Ta8VMo intermetallic (Cm, #8) by DFT (r2SCAN) => cell volume per atom 17.3 Å³/atom